Calculated properties

PBEsol (partly with r2SCAN force constants) + T-matrix and Boltzmann transport predicts that nitrogen on the oxygen site in rutile germanium oxide (q = -1, defect density 1×10²⁰ cm⁻³, without phonon-carrier scattering, orientational average) (remark: the same calculation in r2SCAN missed its lab check on dopants that give free carriers) has a LTC at 300 K with the defect modelled solely by its mass difference ΔM of 44.9 W m⁻¹ K⁻¹.